formula, space group, theory, remark, result
HgCdS2, Pnma, r2SCAN + spin-orbit coupling, -, hole-band spin splitting 0.00 meV; valence-band spin-splitting coefficient α 0.00 eV Å; CB spin splitting 0.00 meV; spin-splitting coefficient α_CB 0.00 eV Å
LaRhAsO, P4/nmm, DFT-r2SCAN, -, calculated band-gap energy 0.00 eV
YTaPd2Sn2, Pmn21, r2SCAN + spin-orbit coupling, -, hole-band spin splitting 12 meV; valence-band spin-splitting coefficient α 0.13 eV Å; CB spin splitting 23 meV; spin-splitting coefficient α_CB 0.40 eV Å
CsLaMnS3, Cmcm, r2SCAN+rVV10 shifted to the HSE06 gap, -, long-wavelength refractive index 2.12; ε_∞ 4.49; n(589 nm) 2.21; birefringence Δn at long wavelengths 0.152; Δn at 589 nm 0.193; Abbe number 15
Mn2IrPt5, Pbam, DFT-r2SCAN, -, shortest Ir–Pt bond length 2.72 Å; shortest Mn–Pt bond length 2.72 Å; closest Pt–Pt contact distance 2.74 Å
Pt2Ga, P63/mmc, DFT-r2SCAN, -, L* value 80; CIELAB a* 0.00; b* coordinate in CIELAB colour space 7; chroma C* 7
NiTeI2, P21/m, r2SCAN+U+rVV10, -, electron effective mass parallel to the layers 1.5 mₑ; DOS effective mass m_d* of the conduction band 1.0 mₑ; conduction band effective density of states N_c at room temperature 2.7e+19 cm^-3; energy offset of the next same-spin conduction band 0.16 eV; hole effective mass m_p* 0.57 mₑ; in-plane hole mass 0.43 mₑ
Sc2Co2Ga, Immm, DFT-r2SCAN, "metallic, and in good metals electrons carry most of the heat", ratio of bulk to shear moduli (K/G) 2.40; longitudinal wave velocity 5.53 km/s; speed of sound (transverse waves) 2.86 km/s; average acoustic velocity 3.20 km/s; θ_Debye 381 K; minimum lattice thermal conductivity κ_min 1.0 W/m·K
AuBi2, P-3m1, r2SCAN+rVV10, -, absorption cross section per unit volume of a small sphere in water from 400 to 700 nm 7.7 μm²/μm³; absorption cross section per unit volume of a small sphere in water from 700 to 1350 nm 1.5 μm²/μm³
TaPdTe2, P21/c, r2SCAN+rVV10, -, shortest Pd–Te bond length 2.62 Å; shortest Ta–Te bond length 2.79 Å
MgPd3Pt6, P21/m, DFT-r2SCAN, -, calculated band-gap energy 0.00 eV
Ba2PdGa, R3m, r2SCAN+rVV10, -, avg. Bader charge (Ba) 0.82 e; avg. Bader charge (Pd) -1.17 e; avg. Bader charge (Ga) -0.48 e
Th3As4, I-43d, r2SCAN+rVV10, -, effective mass of electrons 0.35 mₑ
HfZr2Pt, Imm2, DFT-r2SCAN, -, L* value 81; CIELAB a* 2; b* coordinate in CIELAB colour space 4; chroma C* 4
SrHgAl2Br8, R-3, r2SCAN+rVV10, -, calculated smallest direct gap 3.62 eV; calculated band gap including spin-orbit coupling 3.44 eV
Co2NiRh3, Cmmm, DFT-r2SCAN, -, bulk resistivity times mean free path along the axis where the product is largest 8.28 ×10⁻¹⁶ Ω m²; transport spin polarisation 33 %